DFT results

According to LAK on r2SCAN geometries, a Ga atom (with a share of the trapped electrons; neighbours O at 1.87, 1.91 and 1.96 Å; nearest metal Zn at 2.45 Å; 3.39 Å from the defect) at an O vacancy (charge 0; the missing O was bonded to 2 In and 1 Ga; nearest metals In at 2.4 Å, In at 2.5 Å, Ga at 3.1 Å, Ga at 3.4 Å and In at 3.5 Å) in amorphous InGaZnO4 with a low mass density of 5.24 g cm⁻³ (remark: such values missed their lab check; a learned potential made the glass) has a gallium-71 quadrupolar coupling C_Q of -24.9 MHz and a quadrupole asymmetry parameter η of 0.70.